compound  symmetry  theory  result
Y4MgNi intermetallic  F-43m, #216  r²SCAN  Bader partial charge averaged over Y sites 0.97 e; Bader partial charge averaged over Ni sites -2.54 e
CeNpN3 (cerium neptunium nitride)  Pnma, #62  r²SCAN  Bader partial charge averaged over Ce sites 1.99 e; Bader partial charge averaged over Np sites 2.32 e; Bader partial charge averaged over N sites -1.44 e
B2 GdRh  -  r²SCAN  Bader partial charge averaged over Gd sites 1.43 e; Bader partial charge averaged over Rh sites -1.43 e
Ca2AgZn intermetallic  P4/mmm, #123  r²SCAN  Bader partial charge averaged over Ca sites 1.31 e; Bader partial charge averaged over Ag sites -1.39 e; Bader partial charge averaged over Zn sites -1.24 e